Computed values

Q: What does r2SCAN meta-GGA give for the thulium cobalt boride TmCo3B2 [P6/mmm, hexagonal]?
A: The density is 9.69 g/cm³, the energy above competing phases is 10 meV/atom and the states at Fermi level is 0.34 per eV per atom.

Q: What does r2SCAN+U give for CsCr(SO4)2 [C2/m]?
A: The formation energy is -1.94 eV per atom.